Calculated properties

compound	space group	functional	remark	magnetic moment per atom [μB/atom]	observed
Sn2CdAs2	I4_1/amd	DFT (r2SCAN)	-	0.0	-
SrLi2SiS4	I-42m	r2SCAN+rVV10	-	0.0	-
X1-La2SiO5	-	r2SCAN0	-	0.0	-
ordered ZnSn0.5Si0.5P2	I-4	DFT (r2SCAN)	-	0.0	-
InSbTe	Pnma	r2SCAN+rVV10	-	0.0	-
NiSb2	Pnnm	DFT (r2SCAN)	-	0.0	-
IrLaGe2	Cmcm	DFT (r2SCAN)	-	0.0	-
Cs2TeS2	Cmc2_1	r2SCAN+rVV10	-	0.0	-
gamma-Ca2SiO4	-	PBE0	-	0.0	-
ordered BeSiAs0.5P1.5	C2	hybrid DFT (HSE06)	-	0.0	-
Nb2TiC3	P-3m1	DFT (r2SCAN)	-	0.0	-
VDyO4	I4_1/a	DFT (r2SCAN)	4f moments left out	0.0	-
K5AsS4Br2	Amm2	r2SCAN+rVV10	-	0.0	-
Co5Mg2B4	Pbam	DFT (r2SCAN)	-	0.3	-
Pb7GeO16	Immm	HSEsol	-	0.0	-
SrGe2O5	C2/c	DFT (r2SCAN)	-	0.0	-
Sb2Te3	C2/m	optB86b-vdW	-	0.0	-
Mg6TlIn3	P21/m	DFT (r2SCAN)	-	0.0	-
Al2Sr3Ge2	Immm	DFT (r2SCAN)	-	0.0	-
VLiOF3	P2_1	r2SCAN+U	the magnetic order is undecided	0.2	-
AgYTe2	P-42_1m	DFT (r2SCAN)	-	0.0	-
ZnN2H4Te	P21	r2SCAN+D4	-	0.0	-
Ir2CeP2	P4/nmm	DFT (r2SCAN)	-	0.0	-
CuY2Se	Cmcm	DFT (r2SCAN)	-	0.0	-
Bi4Te5S	R-3m	HSE06+D3	-	0.0	-
beta-Mn-type Al2Mo3C	-	DFT-PBEsol	-	0.0	-
Bi2Sr5Te2S6	P-3m1	DFT (r2SCAN)	-	0.0	-
Co2B	I4/mcm	DFT (r2SCAN)	-	0.9	saturation moment per atom 0.507 μB (Al2Cu type, bulk magnetic measurements)
Mo2V2O11	R-3m	r2SCAN+rVV10	-	0.0	-
ZnCu2SiTeSe3	P1	r2SCANh	-	0.0	-
CsTlMnCl4	P21/m	r2SCAN+U+rVV10	-	0.0	-
Mn3NaCl8	C2/m	r2SCAN+rVV10	the magnetic order is undecided	0.5	-